[r2SCAN meta-GGA] Pb1 Sn1 Sr2 Te4 (No. 166): modulus of elasticity in shear = 23 GPa, E = 57 GPa
[r2SCAN+rVV10] Cl1 F1 O6 Y2 Zr2 (No. 166): net spin moment = 0.0 μ_B/atom
[r2SCAN meta-GGA] Hf1 Ni1 Si1 (No. 62): average energy of a set of vacancies = 2.50 eV
[DFT (PBEsol)] Ac2 N1 Te1 (100) surface (No. 129): γ_surf = 0.6 J m⁻²
[HSE06 hybrid DFT] Ge3 Ni4 Sn1 Zr4 (No. 215): calculated smallest valence-to-conduction band separation at the same k-point = 0.75 eV, calculated band gap including spin-orbit coupling = 0.73 eV
[HSE06 hybrid DFT] Ge2 Si13 (No. 11): net spin moment = 0.0 μ_B/atom
[r2SCAN meta-GGA] Li1 N27 V26 (No. 187): formation energy per atom = -1.3 eV atom⁻¹
[r2SCAN meta-GGA] B2 N8 Zn9 (No. 198): bulk modulus B_0 = 124 GPa
[r2SCAN meta-GGA] Co32Si15B (Pm): maximum local magnetic moment = 1.53 Bohr magnetons, volume magnetization μ_0M = 0.61 T, magnitude of the spin polarization at the Fermi level = 37 %, magnetic energy difference ΔE = E_other − E_FM (lowest-energy other order) = 13 meV per magnetic atom
[r2SCANh] Ag8 Ga7 Mn1 O8 S8 (No. 1): calculated electronic band gap = 0.8 eV
[the study of a defect (r2SCAN, against HSE06's band edges)] Ba3 Cl2 O5 Sc2 (No. 139), interstitial copper (Cuᵢ): defect formation enthalpy at mid-gap E_F under the growth conditions most favourable to the defect = 2.69 eV, E_f(Cu_i) at E_F = E_VBM + E_g/2 with μ_Cu at its elemental value = 2.69 eV
[DFT-LDA] Ge2 Re1 (No. 12), dilute Ga impurity: enthalpy of solution of Ga = 0.33 eV, solution energy of Ga at the solubility limit = 0.54 eV, Ga solute misfit volume ΔV = 0.2 Å^3, heat of solution at saturation minus that from the element = 0.21 eV
[r2SCAN meta-GGA] Zr3C2As2 (R-3m): ρ = 6.72 g/cc, energy above the convex hull of competing phases = 254 meV/atom, E_coh = 6.23 eV atom⁻¹, D(E_F) = 0.23 per eV per atom
[r2SCAN+D4] Lu6 Te15 Y4 (No. 12): net spin moment = 0.0 μ_B/atom
[r2SCAN meta-GGA] O32 Pd1 Sn8 Sr15 (100) surface (No. 6) (remark: may be polar): γ_surf = 1.0 J m⁻²
[RPA, on RPBE's structures] Ga1 Ge1 Ir1 (111) surface (No. 216), sites: 2: CO adsorption energy (RPA) = -0.95 eV
[r2SCAN meta-GGA] Al3 Si17 Sr4 Zn3 (101̄4) surface (No. 161): γ_surf = 0.9 J m⁻²
[r2SCAN+rVV10] Cu2ThI6 (C2/m): net spin moment = 0.0 μ_B/atom
[r2SCAN meta-GGA] Hf3 O16 Si4 Sn1 (No. 115): volume per atom = 11 A^3/atom
[r2SCANh] Ag16 Cd7 Ge8 Pd1 S32 (No. 1): ρ = 4.80 g/cc, energy above the convex hull of competing phases = 18 meV/atom
[r2SCAN meta-GGA] Ca1 O4 Ru1 (No. 60): net spin moment = 0.0 μ_B/atom
[r2SCAN meta-GGA] C1 O2 Sc3 (No. 70): net spin moment = 0.0 μ_B/atom
[r2SCAN meta-GGA] wurtzite-derived BeCN₂: ρ = 3.32 g/cc, energy above the convex hull of competing phases = 128 meV/atom, E_coh = 5.71 eV atom⁻¹
[HSE06 hybrid DFT] rubidium orthoborate (Rb₃BO₃) (No. 14): calculated smallest valence-to-conduction band separation at the same k-point = 4.19 eV, calculated band gap including spin-orbit coupling = 4.19 eV
[r2SCAN meta-GGA] O2 Y3 (No. 164): bulk modulus B_0 = 66 GPa
[r2SCAN meta-GGA] rubidium phosphate (Rb₃PO₄) (No. 59): volume per atom = 19 A^3/atom
[r2SCAN+rVV10] Hf1 O4 Th1 (No. 13): modulus of elasticity in shear = 80 GPa, E = 209 GPa
[r2SCAN meta-GGA] H16 Ru3 Sr5 (No. 160): net spin moment = 0.0 μ_B/atom
[HSE06 hybrid DFT] Be1 Cu2 Ge1 Se4 (No. 121): calculated electronic band gap = 0.7 eV
[r2SCAN meta-GGA] N1 Ta2 Zn1 (No. 164): net spin moment = 0.0 μ_B/atom
[r2SCAN meta-GGA] O14 Sb5 Sc1 (No. 2): formation energy per atom = -1.8 eV atom⁻¹
[HSE06 hybrid DFT] Lu2 O13 Zr5 (No. 119): calculated smallest valence-to-conduction band separation at the same k-point = 4.47 eV